DFT results

r²SCAN run on rhombohedral Ba2PbThO6 (space group R-3) finished: electron effective mass m* = 0.60 m0
r²SCAN run on orthorhombic Bi2GeO5 (space group Cmc2_1) finished: electron effective mass m* = 0.56 m0
r²SCAN run on orthorhombic SrMgSi (space group Pnma) finished: electron effective mass m* = 0.33 m0
r2SCAN+rVV10 run on orthorhombic AgI (silver iodide) (space group Cmcm) finished: electron effective mass m* = 0.22 m0 [expt.: AgI (phase not stated): electron mass 0.53 m_e (weighted average over directions)]
r2SCAN+D4 run on AgHg2PBr2 (space group I-42d) finished: electron effective mass m* = 0.21 m0
r²SCAN run on rhombohedral Cu3TaTeSe3 (space group R3m) finished: electron effective mass m* = 1.08 m0
r2SCAN+rVV10 run on orthorhombic BaThBr6 (space group Pmma) finished: electron effective mass m* = 13.42 m0
r2SCAN+D4 run on Ag3AuI4 (space group P-42m) finished: electron effective mass m* = 0.24 m0
r2SCAN+rVV10 run on orthorhombic Li7AuN2 (space group Cmmm) finished: electron effective mass m* = 0.13 m0
r2SCAN+rVV10, without spin-orbit coupling run on tetragonal K5Au2AsO4 (space group P-42m) finished: electron effective mass m* = 0.51 m0
HSE06 with spin-orbit coupling where it matters run on trigonal YGeSbO6 (space group P312), carriers: electrons finished: electron effective mass m* = 0.42 m0
r2SCAN+rVV10 run on double perovskite Cs2NaScCl6 (space group Fm-3m) finished: electron effective mass m* = 4.09 m0
r²SCAN run on smithsonite (zinc carbonate) (space group R-3c) finished: electron effective mass m* = 0.71 m0
r²SCAN run on monoclinic Zn3Be2Te5 (space group C2) finished: electron effective mass m* = 0.39 m0
r2SCAN+D4 run on alpha-PtO2 (space group P-3m1) finished: electron effective mass m* = 1.00 m0
r²SCAN run on orthorhombic NaCdSb (space group Pnma) finished: electron effective mass m* = 0.16 m0